Computed values

PBEsol on HSE06 geometries predicts that the model's 48 O atoms bonded to four Zn in the ZnO in a stack of ZnO(11-20) with an amorphous Al2O3 overlayer (remark: atoms' shifts narrowly missed their lab check; one small model of the interface) has a mean initial-state ΔBE(O 1s) relative to the ZnO interior average of -0.01 eV, a lowest initial-state O 1s BE shift with respect to the average line position in the ZnO interior of -0.24 eV and a highest initial-state O 1s core-level shift with respect to the mean in the ZnO interior of 0.08 eV.
PBEsol ΔSCF on r2SCAN geometries gives an oxygen divacancy in zircon (ZrSiO4) (charge 0, atom: O with 1 Si at 1.64 Å and 2 Zr at 2.14 to 2.21 Å, 2.4 Å from the defect) (remark: such values missed their lab check) a binding-energy shift of the O 1s photoemission peak from its position in the defect-free material of 0.11 eV.